Computed values

With r²SCAN, we obtain for La-doped tetragonal (P42/nmc) ZrO2 with La on 12.5% of cation sites and compensating vacancies on 3.12% of O sites (coherent with the (001) plane of the polar phase at +2% biaxial strain, in its own most stable orientation, one SQS supercell (Zr28La4O62)) (remark: not checked against measurements; the tetragonal cell is distorted, and is tetragonal only on average) a smallest pseudocubic lattice constant of 5.120 Å, a pseudocubic lattice parameter b_pc, with a_pc ≤ b_pc ≤ c_pc of 5.253 Å and a longest edge of the pseudocubic cell of 5.401 Å. With LAK ΔSCF on r2SCAN geometries, we obtain for a Zn atom (with a share of the trapped electrons; neighbours O at 1.95, 1.97 and 2.01 Å; nearest metal Ga at 2.56 Å; 1.66 Å from the defect) at an O vacancy (charge 0; the missing O was bonded to 1 In, 1 Ga and 2 Zn; nearest metals Zn at 1.7 Å, Zn at 1.7 Å, Ga at 1.7 Å, In at 2.4 Å and In at 3.4 Å) in a-InGaZnO4 (cooling rate 270 K/ps) (remark: not checked against measurements; a learned potential made the glass; includes a lasting rearrangement of the glass) a core-electron binding energy shift ΔCEBE of Zn 2p from the Zn mean in the defect-free film of -0.43 eV. Calculations on an O atom (bonded to 2 In and 2 Zn; 2.72 Å from the defect) at an O vacancy (charge 0; the missing O was bonded to 2 In, 1 Ga and 1 Zn; nearest metals Ga at 1.7 Å, In at 2.0 Å, In at 2.2 Å, Zn at 2.2 Å and Zn at 3.1 Å) in amorphous indium gallium zinc oxide with an atomic ratio of In:Ga:Zn = 2:1:1 with r²SCAN (remark: not checked against measurements; a learned potential made the glass; it may ionize in a larger cell; with the core hole its sign may differ) yield an O 1s binding energy shift in the initial-state approximation, relative to the O mean in the pristine film of -0.38 eV and an initial-state ΔBE(O 1s) vs. the same atom without the defect of 0.27 eV. With harmonic transition-state theory on r2SCAN+rVV10//rev-vdW-DF2, we obtain for the reaction Rh(MeCp)(chd)* → Rh(chd)* + (MeCp)* on Rh(211) (chd: 1,3-cyclohexadiene) (remark: the same calculation in rev-vdW-DF2 missed its lab check on barriers; no saddle, as the path falls straight to the products; the slab's lower magnetic state isn't used) a log10 of the forward rate constant in s⁻¹ at 200 °C of 12.1, a log10 of the forward rate constant in s⁻¹ at 300 °C of 12.3, a log10 of the forward rate constant in s⁻¹ at 400 °C of 12.4, a log₁₀(k_−1/s⁻¹), reverse step, per site with θ = 1 for each reacting adsorbate, T = 300 °C of -6.1 and a log10 γ at 300 °C, γ = reaction probability per gas-surface collision of 0.0. With rev-vdW-DF2, we obtain for an ordered monolayer of the phosphonic acid C8H19O3P (R-PO(OH)2 → RPO3H* + H*, R = octyl, H* on a surface anion) on bare rutile TiO2(110) (Γ = 3.49 molecules nm⁻², 2/cell) (remark: this kind of calculation missed its lab check; sensitive to the slab's thickness; such changes were mostly too negative; protons moved, so the layer isn't quite the equation's product) a coating-induced vacuum level shift without band bending of -1.47 eV. Calculations on Ca/Ta co-doped rocksalt GaN with 16.7% Ca and 8.33% Ta on the cation sites (relaxed lattice parameters and positions (zero stress), one Ga36Ca8Ta4N48 SQS, no configurational averaging) with GGA-PBEsol (remark: not checked against measurements) yield an a-axis lattice constant of 4.436 Å. With GGA-PBEsol, we obtain for Sn at the coincidence interface of Cu(111) with N-terminated TiN(111) (one solute atom per 0.66 nm², matched at 4:3 surface cells, rotated by 30°, TiN strained by -2.4% and -2.4%) (remark: the same calculation in r2SCAN missed its lab check; an idealized interface, with no sites tried inside the TiN) a Rice-Wang strengthening energy per solute atom (positive = strengthening, negative = embrittling), solute remaining on the TiN surface of -2.64 eV. With r²SCAN, we obtain for C2/m β-Ga2O3 with 2.5% Sn substitution on the Ga sublattice (9.5×10²⁰ dopants/cm³) (periodic array of neutral dopants, site beside 6 O, at the undoped r2SCAN lattice) (remark: the same calculation in HSE06 missed its lab check) a spin–orbit coupling (SOC) correction to the optical mass for rigid-band filling of the pure host to the same electron density of 0.0 %. Calculations on gaseous CoHCl2 (name: dichlorohydridocobalt) with PBE0-D3(BJ)//ωB97X-D3(BJ) (remark: not checked against measurements) yield a VIE of 10.15 eV, an IP_ad (cation rearranges during geometry optimization) of 8.12 eV, an electron affinity (vertical) of 2.44 eV and an adiabatic electron affinity (EA_a) of 3.25 eV. With ωB97M-V without VV10//ωB97X-D3(BJ), we obtain for gaseous WCl6 (name: tungsten hexachloride) (remark: not checked against measurements) a mean electronic polarisability at zero frequency of 21.4 Å3. With LAK on r2SCAN geometries, we obtain for an In atom (neighbours O at 2.09, 2.12, 2.19 and 2.39 Å; nearest metal Zn at 2.77 Å; 1.88 Å from the defect) with the most spin in its sphere at an O vacancy (charge +1; the missing O was bonded to 2 In, 1 Ga and 1 Zn; nearest metals Zn at 1.6 Å, In at 1.9 Å, In at 2.4 Å, Ga at 2.6 Å and Ga at 3.7 Å) in amorphous In-Ga-Zn oxide (In:Ga:Zn = 2:3:1) (remark: not checked against measurements; a learned potential made the glass; it may ionize in a larger cell; the isotropic part lacks core polarization; this form is never the stable one in HSE06) an isotropic hyperfine constant A_iso of ¹¹⁵In of 5655 MHz, a ¹¹⁵In hyperfine coupling tensor principal component (smallest in magnitude) of 5566 MHz, an intermediate-magnitude principal value of the ¹¹⁵In hyperfine tensor of 5571 MHz and a principal hyperfine parameter A_ii of ¹¹⁵In (largest in magnitude) of 5829 MHz. Calculations on Ta(CH3)(NH3)Cl2* dissociation to Ta(CH3)(NH2)Cl2* + H* over ε-TaN(10-11) with N termination with harmonic transition-state theory on rev-vdW-DF2 (remark: this method missed its lab check on barriers) yield a log10 of the forward rate constant in s⁻¹ at 200 °C of 6.6, a log10 of the forward rate constant in s⁻¹ at 300 °C of 7.7, a log10 of the forward rate constant in s⁻¹ at 400 °C of 8.6 and a log₁₀(k_−1/s⁻¹), reverse step, per site with θ = 1 for each reacting adsorbate, T = 300 °C of -5.3. Calculations on aqueous-phase [TiO(H3PO4)(H2O)4]2+ (distorted octahedral, singlet, ligand bound by 1 phosphoryl O, protonated at phosphoryl O ×3; ligand, in any protonation state: phosphate) with ωB97M-V/SMD//B3LYP-D4 with no outer waters yield a highest occupied MO energy of -12.081 eV, a lowest virtual orbital energy ε_L (possibly a diffuse state) of -0.117 eV, a continuum-model energy of solvation of -987.0 kJ mol⁻¹ and a dipole moment about the center of mass of 17.17 D. With r²SCAN, we obtain for an In atom (bonded to 5 O at 2.06 to 2.25 Å) in amorphous indium gallium zinc oxide with an atomic ratio of In:Ga:Zn = 3:1:2 (quenched structure 5, no defects) (remark: such values missed their lab check, which had only other elements; a learned potential made the glass; the sign means little, as η is near 1) a ¹¹⁵In quadrupolar coupling constant C_Q of 262 MHz and an EFG tensor asymmetry of 0.94. With transition-state theory on optB88-vdW//r2SCAN+rVV10, we obtain for the reaction O-H* + MoCp2H2 → O-MoH2(C5H5)* + CpH (MoCp2H2 = bis(cyclopentadienyl)dihydridomolybdenum) at a full inhibitor layer of aniline (bound by aniline + OH* → C6H6N* + H2O; 4.5 per nm²), less one molecule per cell, on amorphous Al2O3 surface bearing 7.2 OH groups per nm² (at a gas pressure of 10 Pa, in a 1.11 nm² simulation cell) (remark: not checked against measurements; from a constrained structure, not a true saddle; one patch of a glass that a learned potential made; the slab has a lower form; with estimated vibrations) a log10 of the first-order rate constant for reaction of the adsorbed species, in s⁻¹, at 250 °C of -45.0. With r²SCAN, we obtain for an O atom (bonded to 2 In and 2 Ga; 2.58 Å from the defect) at interstitial H (charge -1; as a hydroxyl; nearest metals Ga at 2.4 Å, In at 2.4 Å, Ga at 2.4 Å, In at 2.7 Å and Ga at 2.7 Å) in amorphous In-Ga oxide (In:Ga = 2:1) (remark: not checked against measurements; a learned potential made the glass; the structure isn't a minimum in HSE06; metals trap two of the electrons, and in HSE06 such forms are almost never as stable as charge +1; without the cell's charged background, about 0.2 eV higher per unit of positive charge; with the core hole its sign may differ) an O 1s binding energy shift in the initial-state approximation, relative to the O mean in the pristine film of 0.50 eV and an initial-state ΔBE(O 1s) vs. the same atom without the defect of 0.01 eV. Calculations on the aqueous cleavage of the Si-N bond of Si(SiH3)(NH2)2-NHSiH3 (a cluster model of silicon-rich nitride) by water (helped by H3PO4) (3 added explicit waters, c(etchant) = 1 mol/L, along the associative path) with LC-ωPBE-D3(BJ)/SMD//B3LYP-D4 (remark: this method missed its lab check; the change with temperature is unreliable; probably overstates the barrier, as another protonated group would leave first; ωB97M-V's Si-N barriers are far below those from measured etch rates) yield a log₁₀(k_TST/s⁻¹) per bond (80 °C, [etchant] = 1 M) of 3.5 and a log₁₀(k_TST/s⁻¹) per bond (160 °C, [etchant] = 1 M) of 5.1. With B2GP-PLYP-D3(BJ)//ωB97X-D3(BJ), we obtain for the gas-phase dissociation Sn(CH2Ph)Cl3 → SnCl3 + CH2Ph (remark: not checked against measurements; spin-contaminated) a D_0 of 2.59 eV. Calculations on α-quartz SiO2(0001) with initially 9.7 Q2 silanols (OH groups) per nm², after 1.4 HCl per nm² have adsorbed (simulation cell with a 1.44 nm² cross-section parallel to the surface) with r2SCAN+rVV10 (remark: from a provisional projection) yield an average ICOHP of the H-Cl bonds for added H coordinated to 1 Cl of -7.38 eV and a mean ICOBI per H–Cl bond, added H with 1 Cl neighbours of 0.79. With LDA, we obtain for a two-dimensional NbOBr2 monolayer with the NbOI2-type lattice (biaxial strain of +1%, optimized from a polar starting geometry) (remark: not checked against measurements) a 2D stress along the metal-oxygen chain axis (positive if tensile) of 1.26 N/m and a 2D stress along the halogen-bridged axis (positive if tensile) of 0.72 N/m. Calculations on the reaction CH3CH(CH3)NC(CH2)NC(CH3)CH3* → CH3CH(CH2)NC(CH2)NC(CH3)CH3* + H* on Ni/Si-terminated NiSi(111) with harmonic transition-state theory on rev-vdW-DF2 (remark: this method missed its lab check on barriers) yield a log10 of the forward rate constant in s⁻¹ at 200 °C of -4.2, a log10 of the forward rate constant in s⁻¹ at 300 °C of -1.2 and a log10 of the forward rate constant in s⁻¹ at 400 °C of 0.9. With HSE, we obtain for an O atom (bonded to 3 Al at 1.73 to 1.87 Å; 6.2 Å into the amorphous Al2O3 from the interface) in a stack of Al2O3 on GaAs(001) (Ga-term.) (remark: one small model of the interface) an IAO partial charge on O in the ground state of -0.89 e. Calculations on gas-phase SnH2Cl fragmenting into SnH2 and atomic chlorine with CCSD(T)//ωB97X-D3(BJ) (remark: not checked against measurements) yield a D_0 of 2.78 eV. Calculations on the gas-phase reaction SnH2F2 → SnH2F + F with a collision-limit estimate on PBE0-D3(BJ) (remark: not checked against measurements) yield a log10 of the upper-bound first-order rate constant (s⁻¹) in the high-pressure limit at 200 °C of -35.5, a log10 of the upper-bound first-order rate constant (s⁻¹) in the high-pressure limit at 300 °C of -26.3 and a log10 of the upper-bound first-order rate constant (s⁻¹) in the high-pressure limit at 400 °C of -19.8.